Simulation summary

Within r2SCAN+rVV10, neutral O in an interstitial position in Zr$_2$Co$_2$Al (P4/mbm) (30-atom cell, from the pure elements) (remark: doubtful: it includes the strain energy of another functional's geometry) is found to have a formation energy E$_f$ of -3.52 eV.

A neutral Ge vacancy in Y$_4$GeSnSe$_2$ (I-4m2) (32-atom cell, from the pure elements) was studied in r²SCAN, where its formation energy E$_f$ equals 2.74 eV.

Within PET-OMat-S (machine-learned potential), a neutral Zn vacancy (next to 4 Se) in Cd2Zn2SSe3 (Amm2) (32-atom cell, from the pure elements) is found to have a formation energy E$_f$ of 3.11 eV.

Within HSE, neutral O in an interstitial position in NaIn$_3$ (Pm-3m) (32-atom cell, In-rich) (remark: doubtful: it includes the strain energy of another functional's geometry) is found to have a formation energy E$_f$ of -1.78 eV.

Within MACE-MPA-0 (machine-learned potential), a neutral La vacancy (14-fold site) in La$_6$CoZn$_2$ (P-62m) (27-atom cell, from the pure elements) is found to have a formation energy E$_f$ of 1.62 eV.

Within r²SCAN, a neutral In vacancy (11-fold site) in MgNiIn$_5$ (P4/mmm) (28-atom cell, from the pure elements) is found to have a formation energy E$_f$ of 0.20 eV.

Neutral antisite Te on the In sublattice (site 3 of 3) in InTe (C2/m) (36-atom cell, In-rich) was studied in HSE06+D3(BJ) (remark: doubtful: it includes the strain energy of another functional's geometry), where its formation energy E$_f$ equals 3.00 eV.

Within r²SCAN, a neutral Ge vacancy (next to 3 Ge, 5 Mo and 2 Si) in Mo$_3$Ge$_4$Si$_2$ (C2/m) (27-atom cell, from the pure elements) is found to have a formation energy E$_f$ of 2.08 eV.

Within MACE-MPA-0 (machine-learned potential), neutral antisite C on the N sublattice (site 2 of 5) in Nb$_6$WC$_2$N$_5$ (P1) (28-atom cell, from the pure elements) is found to have a formation energy E$_f$ of 1.37 eV.

A neutral Ni vacancy in NbNiCuAl (F-43m) (32-atom cell, from the pure elements) was studied in HSE (remark: doubtful: it includes the strain energy of another functional's geometry), where its formation energy E$_f$ equals 1.78 eV.

Within HSE, neutral Li in an interstitial position in Cd$_2$Zn$_2$Se$_3$Te (Pm) (32-atom cell, from the pure elements) (remark: doubtful: it includes the strain energy of another functional's geometry) is found to have a formation energy E$_f$ of 0.38 eV.

Within r2SCAN+rVV10, a neutral Li vacancy in LiCa$_2$RuO$_6$ (P2$_1$/c) (40-atom cell, from the pure elements) is found to have a formation energy E$_f$ of 4.86 eV.